DFT results

RuO4 adsorbed on Si(100)-(2×1), with one F on each dimer atom, coverage 0.85 per nm², intact; r2SCAN+rVV10 (remark: at best metastable, as a reacted form is lower in r2SCAN+rVV10); surface preparation energy (distortion to the adsorption geometry): 0.03 eV; distortion energy of the adsorbate, E_dist,ads: 0.02 eV; adsorbate-surface interaction energy relative to the deformed fragments: -0.61 eV; nonlocal dispersion contribution to the adsorption energy: -0.28 eV; ΔZPE_ads: 0.02 eV; highest harmonic ν̃ of the adsorbate: 988 cm-1